At the r²SCAN level, H at the Σ3 (111)[1-10] symmetric tilt grain boundary (coherent twin) in fcc Cu (interstitial, 3.01 solute atoms per nm²) (remark: the solute's site lies off the boundary plane) shows a min. H-Cu interatomic distance, d_min of 1.82 Å, a hydrogen solute charge by Bader partitioning of -0.28 e and an expansion normal to the boundary relative to the clean boundary of 0.04 Å.